According to HSE06, interstitial In (In_i) diffusion in zinc-blende ZnS (#216) (path: the lowest for long-range travel, charge +1) (remark: a rival form or path lies close; not checked against measurements) has an activation volume for migration (positive when the barrier increases with pressure) of 5.2 Å^3, a rate of change of the diffusion barrier with equibiaxial tensile strain in the (001) plane, lowest value over orientations of -27 meV/%, a strain derivative of the migration barrier for biaxial strain in the (001) plane (tensile positive), maximum over orientations of -7 meV/%, a (∂E_m/∂ε)_min over orientations, uniaxial stress along [110], tension positive of -70 meV/% and a (∂E_m/∂ε)_max over orientations, uniaxial stress along [110], tension positive of 51 meV/%. At the B3LYP-D4/C-PCM level, the fourth transition state in the aqueous cleavage of the Si-Sn bond of SiH2(OH)-SnH3 (a cluster model of SiGeSn) by HF2⁻ (3 further explicit waters, etchant at 1 mol/L, associative path; at this point: H transfer) shows a Si-Sn bond distance (bond to the leaving group) of 5.341 Å and a magnitude of the imaginary wavenumber of 565 cm-1.